Computed values

| Compound | Symmetry | Case | Functional | Remark | E_f [eV] |
|---|---|---|---|---|---|
| Zn5Pd | P-62m | neutral vacant Zn site (next to 2 Pd and 10 Zn), 36-atom supercell, Pd-rich conditions | HSE | doubtful: it includes the strain energy of another functional's geometry | 0.45 |
| ScCu5Ga7 | C2 | neutral Ga vacancy (next to 6 Cu, 7 Ga and 1 Sc), 26-atom cell, from the pure elements | r2SCAN+D3(BJ)-ATM | doubtful: it includes the strain energy of another functional's geometry | 1.35 |
| Au2PtY | I-4m2 | neutral interstitial Pt, 36-atom cell, chemical potentials of the pure elements | GGA-PBEsol | - | 2.43 |
| In2PdZr | P4/mmm | neutral interstitial In, 32-atom cell, chemical potentials of the pure elements | r²SCAN | - | 4.52 |
| ordered Si1.5Ge0.5C | Pmn21 | neutral Si-on-Ge antisite defect, 24-atom cell, chemical potentials of the pure elements | MACE-MPA-0 (machine-learned potential) | - | -0.08 |
| HgBeGeSe4 | I-4 | neutral vacant Ge site, 35-atom cell, chemical potentials of the pure elements | HSE | doubtful: it includes the strain energy of another functional's geometry | 4.87 |
| W2SSe3 | P3m1 | neutral W interstitial, 48-atom cell, from the pure elements | LAK | doubtful: it includes the strain energy of another functional's geometry | 5.99 |
| Ga7P3Sb4 | Cm | neutral vacant P site (site 3 of 3), 42-atom cell, chemical potentials of the pure elements | PET-MAD-S 1.6 (machine-learned potential) | - | 2.48 |
| TiCu9In2 | C2/m | neutral Cu-on-In antisite, 36-atom cell, from the pure elements | HSE | doubtful: it includes the strain energy of another functional's geometry | 0.53 |
| PbSr4O5 | I4 | neutral vacant Pb site, 40-atom cell, chemical potentials of the pure elements | GGA-PBEsol | - | 1.80 |
| PtHf3Se8 | P-3m1 | neutral vacant Hf site (site 2 of 2), 36-atom cell, chemical potentials of the pure elements | PET-OMAD-S+D3(BJ) (machine-learned potential) | - | 7.09 |
| B20 TcSi | - | neutral Si-on-Tc antisite defect, 32-atom supercell, Tc-rich conditions | PET-MAD-S 1.6 (machine-learned potential) | - | 2.45 |
| Bi2InSr | P4/mmm | neutral interstitial Sr, 32-atom cell, chemical potentials of the pure elements | HSE | doubtful: it includes the strain energy of another functional's geometry | -0.81 |
| Ba3Ga2Si2 | Immm | neutral Ga vacancy, 35-atom cell, from the pure elements | r²SCAN | - | 1.86 |
| Co6MoTi | P4/mmm | neutral vacant Ti site, 32-atom cell, chemical potentials of the pure elements | PET-OMat-S (machine-learned potential) | - | 4.05 |
| ordered Cs2.5K0.5Bi | P-6m2 | neutral vacant Cs site (next to 4 Bi and 7 Cs), 32-atom cell, chemical potentials of the pure elements | r²SCAN | - | 0.91 |
| ErCoGa5 | P4/mmm | neutral Co vacancy, 28-atom cell, from the pure elements | MACE-MPA-0 (machine-learned potential) | - | 1.59 |
| alpha′-AlH3 | - | neutral vacant H site (site 2 of 4), 72-atom supercell, Al-rich conditions | PET-OMat-S (machine-learned potential) | - | 0.88 |
| Al2In2NP3 | Pmm2 | neutral vacant Al site, 32-atom cell, chemical potentials of the pure elements | HSE | doubtful: it includes the strain energy of another functional's geometry | 6.19 |
| Zr2N2O | C2/m | neutral vacant Zr site (6-fold site), 30-atom cell, chemical potentials of the pure elements | r2SCAN+rVV10 | - | 12.62 |
| Ga8P3As3Sb2 | Amm2 | neutral As vacancy (site 1 of 2), 32-atom cell, from the pure elements | LDA | doubtful: it includes the strain energy of another functional's geometry | 2.81 |
| Ba3Rh2BiO9 | P-3m1 | neutral O vacancy (next to 1 Rh), 30-atom cell, from the pure elements | LDA | doubtful: it includes the strain energy of another functional's geometry | 2.53 |
| NbTa2HfC4 | Pmm2 | neutral vacant Ta site (site 1 of 2), 32-atom cell, chemical potentials of the pure elements | SOGGA | doubtful: it includes the strain energy of another functional's geometry | 5.85 |
| MgCr6P4 | P-6m2 | neutral Mg-on-Cr antisite (11-fold site), 33-atom cell, from the pure elements | r²SCAN | doubtful: it relaxed to a cell whose proportions differ from the given one's by over 8% | 0.33 |
| NiPt6Co5 | Immm | neutral vacant Pt site (next to 7 Co, 1 Ni and 4 Pt), 36-atom cell, chemical potentials of the pure elements | GGA-PBEsol | - | 2.23 |
| Cs2Sn2O3 | R-3m | neutral Cs vacancy (site 1 of 2), 28-atom cell, from the pure elements | r²SCAN | - | 2.98 |
| Cu2TiGe | P4/mmm | neutral interstitial O atom, 32-atom cell, chemical potentials of the pure elements | SevenNet-l3i5 (machine-learned potential) | - | -2.71 |
| ordered Sc0.375In0.375Ga0.25N | C2/m | neutral vacant In site (site 1 of 2), 48-atom cell, chemical potentials of the pure elements | GGA-PBEsol | doubtful | 4.24 |
| Mg3Zn8Ga | Cm | neutral B interstitial, 36-atom cell, from the pure elements | GGA-PBEsol | - | 1.61 |
| Y6AsSb5 | C2/m | neutral Sb vacancy (site 1 of 3), 36-atom cell, from the pure elements | MACE-MPA-0 (machine-learned potential) | - | 2.70 |
| ordered Ta0.125Nb0.875P | Cmm2 | neutral Ta-on-Nb antisite defect (site 3 of 4), 32-atom cell, chemical potentials of the pure elements | r²SCAN | - | 0.16 |
| Y4Pd3Ge | Pmm2 | neutral Ge vacancy, 32-atom cell, from the pure elements | GGA-PBEsol | - | 2.15 |